First-principles data

[r²SCAN] zinc oxide (P63mc), WZ phase, relaxed shear along [1-100] on (0001), constant P = −2 GPa, τ and γ referenced to the hydrostatic state: d(Zn–O) of the most stretched bond at shear strain γ = 17.5% = 2.004 Å, d(Zn–O) of the most stretched bond at shear strain γ = 21% = 2.013 Å, d(Zn–O) of the most stretched bond at shear strain γ = 24.5% = 2.022 Å, d(Zn–O) of the most stretched bond at shear strain γ = 28% = 2.036 Å, d(Zn–O) of the most stretched bond at shear strain γ = 31.5% = 2.057 Å, d(Zn–O) of the most stretched bond at shear strain γ = 33.3% = 2.073 Å